Computed values

Within DFT-PBEsol, the band of the Si-N stretch of NH2 bonded to Si (mixed with the motion of the slab's own bonds; one mode per cell) at the reacting site before the step N-H* + Si(nPr)Cl3 → N-Si(nPr)Cl2* + HCl on NH₂/NH-terminated β-Si₃N₄(0001) (6.0 NH₂ nm⁻², 6.0 NH nm⁻²) (1.5 nm² supercell) (remark: not checked against measurements) is found to have an IIR per cell (E ⊥ surface) of 14 km/mol. The band of the umbrella of CH3 bonded to C (mixed with the wag of CH2 bonded to C and N; 4 modes per cell) at the reacting site after the step N-H* + Hf(NEtMe)4 → N-Hf(NEtMe)3* + HNEtMe on AlN(101̄0) slab with a single H adsorbed on every top-layer N and a single NH₂ on every top-layer Al (0.9 nm² supercell) was studied in DFT-PBEsol (remark: not checked against measurements; the product may have lower forms; rough, from few k-points), where its IR intensity per cell summed over both in-plane directions equals 110 km/mol. Within DFT-PBEsol, the band of the umbrella of CH3 bonded to C (one mode per cell) at the reacting site after the step Si-H* + Si(nPr)Cl3 → Si-Si(nPr)Cl2* + HCl on H-passivated Si(100)-2×1 surface made up of H–Si–Si–H dimers (1.2 nm² supercell) (remark: not checked against measurements; the product may have lower forms; rough, from few k-points) is found to have an IR intensity per cell summed over both in-plane directions of 1.5 km/mol. The band of the O-H stretch of hydrogen-bonded OH bonded to two Hf (3 modes per cell) on hydroxylated m-HfO₂(1̄11) surface (coverages in nm⁻²: terminal OH 2.3, bridging OH 2.3, H₂O 2.3) (1.3 nm² supercell) was studied in DFT-PBEsol (remark: not checked against measurements), where its IIR per cell (E ⊥ surface) equals 46 km/mol. The band of the rock of CH3 bonded to Si (the lower in wavenumber of 2 such; 2 modes per cell) on amorphous SiO2 with 4.1 Si-CH3 per nm² (1.5 nm² cell) was studied in DFT-PBEsol (remark: not checked against measurements; one small patch, and a learned potential made the glass), where its IIR per cell (E ⊥ surface) equals 0.5 km/mol. Within r2SCAN+rVV10, the band of the symmetric Si-H stretch of SiH2 bonded to Ge and Si (one mode per cell) at the reacting site after the step Si2H6(g) → Si2H5* + H* (at neighbouring atoms of two dimers in one row (bare Ge and bare Ge)) on clean Ge(001)-2×1 (2.6 nm² cell) (remark: not checked against measurements; this method's intensities are noisy on Si and Ge, and weak ones by twofold or more; the product may have lower forms) is found to have an IIR per cell (E ⊥ surface) of 16 km/mol. Within rev-vdW-DF2, the band of the O-H stretch of weakly hydrogen-bonded OH bonded to two Al (3 modes per cell) at the reacting site after the step O-H* + HfCl4 → O-HfCl3* + HCl on hydroxylated α-Al2O3(0001), with 15.3 bridging OH per nm² (1.4 nm² cell) (remark: not checked against measurements; the product may have lower forms) is found to have an IIR per cell (E ⊥ surface) of 250 km/mol.